First-principles data

formula, space group, system, theory, remark, result
CoIr₂Ru, #139, "(100) surface, 5.6 Å thick film", N12, doubtful, electron work function 4.82 eV
Bi2SSe2, Pnma, "(001) surface, 5.8 Å film", PBEsol, -, computed electronic band gap 0.75 eV
ytterbium dodecaboride, #225, -, MACE-MPA-0 (machine-learned potential), -, formation energy -0.19 eV per atom
Sb₄SeTe₅, #44, "neutral Se-on-Te antisite defect (site 4 of 5), supercell size: 30 atoms", r2SCAN, "doubtful: the cells may differ in a second way, such as a distortion that only some of them made, so their differences needn't come from the stated change", density of states within about 0.4 eV of the Fermi energy 0.502 states/eV per atom
HgAg₂GeSe₄, #121, "(100) surface, 5.9 Å thick film", optPBE-vdW, -, conduction band minimum below the vacuum level 4.71 eV
ScCo4Sn2Ge4, I-42m, -, LDA, -, computed electronic band gap 0.00 eV
Ga₂Cu₂Ni₂TiHf, #115, -, SG4, -, density of states within about 0.4 eV of the Fermi energy 0.450 states/eV per atom
Pt₃Ti₃Ge₂Si, #44, -, r²SCAN+SOC, doubtful, electron effective mass 0.57 mₑ